Calculated properties

According to transition-state theory on optB88-vdW//r2SCAN+rVV10 (no better than guessing on published processes), the initial uptake of tetrakis(ethylmethylamido)hafnium with no inhibitor on bare Cu(111) versus hydroxylated monoclinic ZrO2(-111), with 4.5 bridging OH per nm² (precursor at 10 Pa) (remark: r2SCAN+rVV10 missed its lab check on sticking probabilities; first steps on ideal surfaces, not a film's selectivity; this approach missed its lab check on selectivity; uptake on Cu(111) may be too high; uptake on ZrO2 may be too high) has a log10 of the uptake rate on Cu(111) over that on ZrO2 (150 °C) of 0.0, a log10 of the uptake rate on Cu(111) over that on ZrO2 (250 °C) of 0.0 and a log10 of the uptake rate on Cu(111) over that on ZrO2 (350 °C) of -0.3.